Calculated properties

Calculations on Ag on Hf's site in monoclinic HfO2 (space group P21/c) (charge 0, spin 1/2, about C1 symmetry, nucleus: O with 2 Hf at 2.07 to 2.10 Å and 1 O at 2.36 Å, with the most spin) with r2SCAN on HSE06 geometries yield a ¹⁷O CQ of -12.0 MHz and a net spin within the atom's Voronoi cell of 0.719 electrons.